Task: estimate the r²SCAN+rVV10 result for the reaction O-H* + SiMe3(NC4H8) → O-SiMe2(NC4H8)* + CH4 (first ligand exchange) on amorphous SiO2 with 4.1 OH per nm² (1.45 nm² cell) (remark: not checked against measurements; one patch of a glass that a learned potential made; the reference surface relaxed to a lower form).
Answer: energy of adsorption before reaction, with negative values for bound states -1.15 eV, energy change on going from the separated reactants to the separated products -1.80 eV, E(separated products, best site found) − E(separated reactants) -2.32 eV, energy of reaction from isolated reactants to adsorbed products, before any product desorbs -1.94 eV and E$_{des}$ of the gaseous product 0.14 eV

Task: estimate the RPBE//r²SCAN+rVV10 result for the reaction BH3(g) → BH2* + H* (dissociative adsorption) at the two atoms of one dimer (bare Ge and bare Ge) on otherwise H-covered Si(001)-2×1 (2.36 nm² cell) (remark: not checked against measurements).
Answer: energy of adsorption before reaction, with negative values for bound states -1.04 eV and reaction energy from separated reactants to product -1.20 eV

Q: What does ωB97M-V//r²SCAN+rVV10 give for the ligand transfer Cl* + BBr3 → Br* + BClBr2, which hands Br to a top Hf atom (originally bonded to 4 O and 3 Cl) on m-HfO$_{2}$($\bar{1}$11) chlorinated to 9.2 Cl per nm² (lateral cell area of 1.31 nm²) (remark: not checked against measurements; includes the strain of a crowded layer)?
A: The energy of adsorption before the reaction step (negative if bound) is -0.46 eV.

Task: estimate the rev-vdW-DF2//r²SCAN+rVV10 result for the reaction C3H8(g) → CH(CH3)2* + H* (dissociative adsorption) at two neighbouring atoms of a step's edge (bare C and bare C) on otherwise H-covered 4H-SiC(0001) with bilayer steps (2.62 nm² cell) (remark: not checked against measurements).
Answer: energy of adsorption before reaction, with negative values for bound states -0.27 eV and reaction energy from separated reactants to product -2.19 eV

Task: estimate the HSE06-D3(BJ)//r²SCAN+rVV10 with a CCSD(T) cluster correction result for the etch step (*Si)GeBr3 + HF(g) → *SiH + GeBr3F(g) (HF breaking the last Ge-Si back bond) on Si(111) with a full layer of H, one on each top Si atom (lateral cell area of 1.15 nm²) (remark: not checked against measurements).
Answer: energy of adsorption before the reaction step (negative if bound) -0.20 eV, energy change of reaction, separated reactants to products after desorption 0.54 eV, energy of reaction from the isolated reactants to the adsorbed products, without desorption 0.16 eV and desorption energy (E$_{des}$) of the gas-phase product 0.38 eV

Q: What does RPBE//r²SCAN+rVV10 give for the reaction SiHCl3(g) → SiHCl2* + Cl* (dissociative adsorption) at the two atoms of one dimer (bare Si and bare Si) on otherwise H-covered Si0.75Ge0.25(001)-2×1 (2.41 nm² cell) (remark: not checked against measurements; one random arrangement of the alloy)?
A: The energy of adsorption before reaction, with negative values for bound states is 0.14 eV and the reaction energy from separated reactants to product is -1.51 eV.

Task: estimate the r²SCAN+rVV10 result for the ligand transfer F* + SiCl4 → Cl* + SiFCl3, which hands Cl to a top Zr atom (originally bonded to 5 F and 3 O) on surface-fluorinated monoclinic ZrO$_{2}$($\bar{1}$11) (F coverage: 18.0 atoms/nm²) (lateral cell area of 1.33 nm²) (remark: not checked against measurements; the starting site has a lower form; the surface is metastable, as it has a lower form).
Answer: energy of adsorption before the reaction step (negative if bound) -0.45 eV, energy change of reaction, separated reactants to products after desorption -0.14 eV and energy of reaction from the isolated reactants to the adsorbed products, without desorption -0.07 eV

Q: What does rev-vdW-DF2//r²SCAN+rVV10 give for the etch step (*Ge)SiHF2 + H2O(g) → *GeH + SiHF2(OH)(g) (H2O breaking the last Si-Ge back bond) on (111)-oriented germanium in which every top surface atom carries one H atom (periodic slab with a lateral area of 1.25 nm²) (remark: not checked against measurements)?
A: The energy change on adsorption of the intact reactant (negative if bound) is -0.23 eV, the ΣE(isolated products) − ΣE(isolated reactants) is -0.76 eV, the ΔE$_{rxn}$ from isolated reactants to adsorbed products (before desorption) is -0.93 eV and the desorption energy of the gas-phase product is 0.17 eV.

Q: What does rev-vdW-DF2//r²SCAN+rVV10 give for the reaction O-H* + SiH(NMe2)3 → O-SiH(NMe2)2* + HNMe2 (first ligand exchange) on hydroxyl-covered α-Al$_{2}$O$_{3}$(0001) surface bearing 15.3 bridging OH groups nm⁻² (1.37 nm² slab cell) (remark: not checked against measurements; a more strongly bound state lies off this path)?
A: The energy of adsorption before reaction, with negative values for bound states is -0.62 eV.

Task: estimate the r²SCAN+rVV10 result for the reaction N-H* + HfCl4 → N-HfCl3* + HCl (first ligand exchange) on NH$_{2}$/NH-terminated β-Si$_{3}$N$_{4}$(10$\bar{1}$0) (4.5 NH$_{2}$ nm⁻², 4.5 NH nm⁻²) (1.32 nm² slab cell) (remark: not checked against measurements).
Answer: energy of adsorption before reaction, with negative values for bound states -2.13 eV, energy change on going from the separated reactants to the separated products -0.50 eV, E(separated products, best site found) − E(separated reactants) -0.70 eV, energy of reaction from isolated reactants to adsorbed products, before any product desorbs -1.94 eV and E$_{des}$ of the gaseous product 1.44 eV